Simulation summary

DFT-PBEsol run on VCuK2S4 (Fddd), substitutional As impurity at the S site (As_S), 1 in every 16 substituted finished: net spin magnetisation per cell = 1 μ_B, maximum local spin moment = 0.251 μ_B
MEAM (force field) run on Fe5Al2 (R-3m) finished: elastic tensor component C44 = 51.16 GPa, ν_H = 0.305, longitudinal wave velocity of the polycrystalline aggregate = 5.931 km s⁻¹, S-wave velocity of the polycrystalline material = 3.143 km s⁻¹, Debye temperature Θ_D from the average sound velocity = 455.5 K
DFT-PBEsol run on RhLaSb2, (100) surface slab, ca. 13 Å thick, in the ordered crystal's own setting, outermost La sites occupied by Sm finished: work function Φ = 3.74 eV
hybrid DFT (HSE06) run on Ti2ScSr3O9 (P-3m1), neutral vacancy on the Ti sublattice (V_Ti), 30-atom host supercell finished: DOS near E_F (about ±0.4 eV) = 0.566 states/eV per atom